DFT results

triclinic CuNb2OS5 [#1], uniaxial [010] strain of +4.5%, laterally clamped | DFT-r2SCAN (remark: doubtful: two programs disagree under PBEsol) | shortest distance from O to its first shell of neighbours 1.851 Å
monoclinic tin niobate [#15] | DFT-r2SCAN | shortest distance from O to its first shell of neighbours 1.836 Å | longest distance from O to its first shell of neighbours 2.200 Å
orthorhombic BWO [#41], [010] axis strained uniaxially by -2.25% | DFT-r2SCAN (remark: doubtful: two programs disagree under PBEsol) | shortest distance from O to its first shell of neighbours 1.793 Å
monoclinic silicon dioxide [#5] | DFT-r2SCAN | shortest distance from O to its first shell of neighbours 1.602 Å | longest distance from O to its first shell of neighbours 1.635 Å
monoclinic mercurous nitrite [#14] | r2SCAN+D3(BJ) | shortest distance from O to its first shell of neighbours 1.227 Å | longest distance from O to its first shell of neighbours 1.269 Å
thortveitite (scandium disilicate) [#12] | DFT-r2SCAN | shortest distance from O to its first shell of neighbours 1.610 Å | longest distance from O to its first shell of neighbours 1.632 Å
rhombohedral As2BaO11Ta2 [#166], (11-20) in-plane biaxial strain of +2.4%, no out-of-plane cell relaxation | DFT-r2SCAN (remark: doubtful: two programs disagree under PBEsol) | shortest distance from O to its first shell of neighbours 1.653 Å
monoclinic In2O7Ti2 [#12] | DFT-HSE06 | shortest distance from O to its first shell of neighbours 1.790 Å | longest distance from O to its first shell of neighbours 1.875 Å
monoclinic Au2LuO6Sc [#10] | DFT-r2SCAN | shortest distance from O to its first shell of neighbours 1.958 Å | longest distance from O to its first shell of neighbours 2.126 Å
tetragonal tungstic oxide [#130] | DFT-r2SCAN (remark: doubtful) | shortest distance from O to its first shell of neighbours 1.739 Å